DFT results

We ran DD-PBE0 on HSE06 geometries on a B_Mg center in cubic magnesium monoxide (MgO) (Fm-3m, cubic) (charge 0, spin 1/2, about C3v symmetry, nucleus: Mg with 6 O at 2.05 to 2.38 Å, 3.89 Å from the atom with the most spin, mean of 3 alike) (remark: the isotropic part lacks core polarization) and found that its A_iso(²⁵Mg) is -2.26 MHz and its b(²⁵Mg) = (A∥ − a)/2 is -0.17 MHz.